Simulation summary

hexagonal CuScGe (10-10) (space group P-62m), 11.1 Å slab; DFT (r2SCAN); electron work function: 3.1 eV
RhMnZr₂, (110) slab, thickness ~11 Å, Ni replacing the outermost Mn atoms; EV93; electron work function: 3.4 eV
AlCo₂Mn, (110) slab, ~10 Å thick; DFT (LDA); electron work function: 4.8 eV
tetragonal antiperovskite Li₂HOCl, 2D sheet, thickness of 5 layers; r2SCAN+D3(BJ) (remark: doubtful); electron work function: 8.9 eV